- gaseous ZnCl(OSiH3)⁻, doublet, anion of: chloro(siloxo)zinc: ωB97X-D3(BJ) Zn-Cl distance 2.285 Å, Zn-O distance 1.909 Å, Cl-Zn-O angle 113 degrees
- gaseous ZnCl(OCH2CF3): PBE0-D3(BJ) Zn-Cl distance (centre to ligand) 2.063 Å, Zn-O distance (centre to ligand) 1.774 Å, intrinsic atomic orbital charge on the central Zn 1.39 e, Bader charge on the central Zn 1.20 e
- gaseous ZnCl(OiPr), name: chloro(isopropoxo)zinc: ωB97X-D3(BJ) Zn-Cl distance 2.087 Å, Zn-O distance 1.771 Å, Cl-Zn-O angle 176 degrees
- gaseous ZnCl(NiPr2), name: chloro(diisopropylamido)zinc: ωB97X-D3(BJ) Zn-Cl distance 2.099 Å, Zn-N distance 1.811 Å, Cl-Zn-N angle 180 degrees
- transition state for gas-phase ligand exchange between MoCl5 and Zn(C2H5)2 to give Mo(C2H5)Cl4 and Zn(C2H5)Cl, reaction path with 2S+1 = 2: ωB97X-D3(BJ) Zn-Cl distance (forming bond) 2.79 Å, Zn-Cl Mayer bond order (forming bond) 0.10
- gaseous ZnCl(NEt2), name: chloro(diethylamido)zinc: ωB97X-D3(BJ) Zn-Cl distance 2.097 Å, Zn-N distance 1.808 Å, Cl-Zn-N angle 180 degrees
- the product complex of the gas-phase ligand exchange NbCl5 + Zn(C2H5)2 → Nb(C2H5)Cl4 + Zn(C2H5)Cl, singlet: ωB97X-D3(BJ) Zn-Cl distance (bond that the reaction forms) 2.35 Å, Zn-Cl Mayer bond order (bond that the reaction forms) 0.46
- an intermediate of the gas-phase ligand exchange ZnCl2 + BH3 → ZnHCl + BH2Cl, singlet, with both the old and the new bonds: ωB97X-D3(BJ) Zn-Cl distance (bond that the reaction breaks) 2.24 Å, Zn-Cl Mayer bond order (bond that the reaction breaks) 0.69, B-H distance (bond that the reaction breaks) 1.29 Å, B-H Mayer bond order (bond that the reaction breaks) 0.60, Zn-H distance (bond that the reaction forms) 1.74 Å, Zn-H Mayer bond order (bond that the reaction forms) 0.38
- gaseous ZnCl2(AsH3): PBE0-D3(BJ) Zn-Cl distance (centre to ligand) 2.112 Å, Zn-As distance (centre to ligand) 2.647 Å, intrinsic atomic orbital charge on the central Zn 1.34 e, Bader charge on the central Zn 1.06 e
- insertion channel of the gas-phase SiCl2 + ZnCl2 reaction leading to Zn(SiCl3)Cl: ωB97X-D3(BJ) Zn-Cl distance (reacting bond in the first reactant) 2.08 Å, Zn-Cl Mayer bond order (reacting bond in the first reactant) 1.10, Hirshfeld charge on the Zn in the first reactant 0.56 e
- product complex for the gas-phase ligand-exchange reaction GeCl4 + Zn(C2H5)2 → GeCl3CH2CH3 + Zn(C2H5)Cl, 2S+1 = 1: ωB97X-D3(BJ) Zn-Cl distance (bond that the reaction forms) 2.15 Å, Zn-Cl Mayer bond order (bond that the reaction forms) 0.93
- vapor-phase ligand metathesis of CrO2Cl2 with Zn(C2H5)2 giving CrO2(C2H5)Cl and Zn(C2H5)Cl: ωB97X-D3(BJ) Zn-Cl distance (new bond in the second product) 2.11 Å, Zn-Cl Mayer bond order (new bond in the second product) 1.02, Hirshfeld charge on the Zn in the second product 0.50 e